{"compound": "YbNi2Sn", "space_group": "Fm-3m", "method": "r²SCAN", "magnetic moment [μB per atom]": 0.1}
{"compound": "Sr3CuN2 (strontium copper nitride)", "space_group": "C2/c, #15", "method": "r²SCAN", "magnetic moment [μB per atom]": 0.0}
{"compound": "Ba4IrPd", "space_group": "C2/c", "method": "r²SCAN+rVV10", "magnetic moment [μB per atom]": 0.0}
{"compound": "La3PdCu3", "space_group": "Imm2", "method": "r²SCAN", "magnetic moment [μB per atom]": 0.0}